First-principles data

At the DFT-r2SCAN level, VNi6Ge (P4/mmm) (remark: the magnetic order is undecided) shows a magnetic moment per atom of 0.03 μB/atom.
At the DFT-r2SCAN level, Zr2NbC3 (P-3m1) shows a magnetic moment per atom of 0.00 μB/atom.
At the DFT-r2SCAN level, PaTc2Sn (Fm-3m) shows a magnetic moment per atom of 0.00 μB/atom.
At the r2SCAN+rVV10 level, BaCu3Se3 (C2/m) shows a magnetic moment per atom of 0.00 μB/atom.
At the DFT-r2SCAN level, Ca2Ga2O5 (Ima2) shows a magnetic moment per atom of 0.00 μB/atom.
At the r2SCAN0 level, Ca7PbMg24O32 (Fmmm) shows a magnetic moment per atom of 0.00 μB/atom.
At the r2SCAN+D4 level, zirconium monoboride (R-3m) shows a magnetic moment per atom of 0.00 μB/atom.
According to optB86b-vdW, rock-salt lead polonide has a magnetic moment per atom of 0.00 μB/atom.